Simulation summary

transition-state theory on RPBE//r²SCAN+rVV10 predicts that the etch step (*O)SiF3 + Cl2(g) → *OCl + SiClF3(g) (Cl2 breaking the last Si-O back bond; once the site has reacted with 2 HF) on amorphous SiO₂ with 4.1 F/nm² (initial first coordination shell of one Si: F at 1.56, 1.57, 1.57 Å and O at 1.60 Å, in-plane cell area 1.45 nm²) (remark: r2SCAN+rVV10 missed its lab check on barriers; a lower path may exist; one patch of a glass that a learned potential made; one site of one small amorphous model; the surface is metastable, as it has a lower form) has a log10 of the pseudo-first-order rate constant in s⁻¹ per free site, from the gas at 1 Torr and 25 °C of -52.7, a log10 of the pseudo-first-order rate constant in s⁻¹ per free site, from the gas at 1 Torr and 250 °C of -29.3 and a log10 of the pseudo-first-order rate constant in s⁻¹ per free site, from the gas at 1 Torr and 600 °C of -16.8.